First-principles data

ωB97M-V//ωB97X-D3(BJ) predicts that gaseous La(NHMe)3 (name: tris(methylamido)lanthanum) has an energy change on relaxation and rearrangement of the cation after vertical ionization of -0.70 eV.
rev-vdW-DF2 predicts that (CH3)3CNH2 adsorbed on Mo(110) precovered with 1.1 PhMe per nm² (1.75 nm² surface supercell) has a q_Bader(ads) of -0.02 e, an adsorbate-induced work function change of -0.45 eV and a highest unscaled harmonic adsorbate frequency ω_max of 3320 cm-1.
r2SCAN meta-GGA gives the (Ga_Zr + N_O) complex in monoclinic zirconium oxide (charge +4, at a 3-fold site of O, C1 symmetry, local vibrational mode: the 3rd highest of 3) (remark: the structure may be metastable in r2SCAN; may lie within the host's longitudinal optical band) a normalized kinetic energy distribution (KED) weight in the mode for a neighboring O atom 1.23 Å away from the defect's N of 0.41, a normalized kinetic energy distribution (KED) weight in the mode for a neighboring O atom 1.26 Å away from the defect's N of 0.37 and a kinetic energy distribution (KED) fraction for the N atom in the defect of 0.20.
HSE06 ΔSCF on r2SCAN+rVV10 geometries gives a C atom (bonded to 3 H and O) of intact adsorbed SiMe3(OMe) on pristine (101) facet of anatase TiO2 (adsorbate coverage of 0.86 per nm²) (remark: not checked against measurements) a C 1s CLS relative to the C bound to 3 H and O in gas-phase SiMe3(OMe) of -0.09 eV.